Mg5Ni in P-62m, neutral Mg vacancy defect (next to 9 Mg and 3 Ni), 36-atom cell, Ni-rich
functional: LDA
remark: doubtful: it includes the strain energy of another functional's geometry
formation energy: 1.13 eV

LuCrO4 in I41/amd, neutral Cr vacancy defect, 36-atom cell, from the pure elements
functional: PBEsol
formation energy: 9.13 eV

CaAlB3O7 in Cmme, neutral antisite Al on the B sublattice (site 2 of 2), 48-atom cell, from the pure elements
functional: LDA
remark: doubtful: it includes the strain energy of another functional's geometry
formation energy: 0.17 eV

Ti3CoS6 in R-3, neutral S vacancy defect, 30-atom cell, from the pure elements
functional: r2SCAN
formation energy: 3.02 eV

PbSn2HgTe4 in P2/m, neutral antisite Pb on the Hg sublattice, 32-atom cell, from the pure elements
functional: HSE06
remark: doubtful: it includes the strain energy of another functional's geometry
formation energy: -0.90 eV

ordered Fe5Ga0.5Al2.5 in C2, neutral antisite Fe on the Al sublattice (next to 10 Fe), 32-atom cell, from the pure elements
functional: PBEsol
formation energy: 1.01 eV

Ga7BAs4Sb4 in P1, neutral Ga vacancy defect (site 1 of 7), 32-atom cell, from the pure elements
functional: r2SCAN
remark: doubtful
formation energy: 1.93 eV

RhPt5Zn6 in P2/m, neutral Zn vacancy defect (next to 6 Pt, 2 Rh and 4 Zn), 24-atom cell, from the pure elements
functional: r2SCAN
formation energy: 2.21 eV

ordered Mg0.5Zn0.5Se in P3m1, neutral Zn vacancy defect (site 3 of 3), 36-atom cell, from the pure elements
functional: PBEsol
remark: doubtful
formation energy: 3.70 eV

In3Al5P6Sb2 in Cm, neutral Al vacancy defect (site 5 of 5), 48-atom cell, from the pure elements
functional: r2SCAN
formation energy: 4.74 eV

La2Pd3Ga4Sn in P-4m2, neutral H interstitial, 30-atom cell, from the pure elements
functional: PET-OMat-S (machine-learned potential)
formation energy: -0.02 eV

In5AlPSb5 in P1, neutral Al-on-In antisite (site 1 of 5), 36-atom cell, from the pure elements
functional: r2SCAN
remark: doubtful: it includes the strain energy of another functional's geometry
formation energy: -0.24 eV

La3LuO6 in R-3, neutral La-on-Lu antisite (site 1 of 2), 40-atom cell, from the pure elements
functional: HSE06
formation energy: 0.50 eV

LaY2Cu2Al7 in C2/m, neutral Cu interstitial, 36-atom cell, from the pure elements
functional: PBEsol
formation energy: 2.24 eV

Sc2AlSi2 in P4/mbm, neutral Si-on-Sc antisite, 30-atom cell, from the pure elements
functional: r²SCAN+rVV10
formation energy: 4.06 eV

RbK3Au2P2 in Pm, neutral Rb vacancy defect, 32-atom cell, from the pure elements
functional: HSE06
remark: doubtful: it includes the strain energy of another functional's geometry
formation energy: 1.31 eV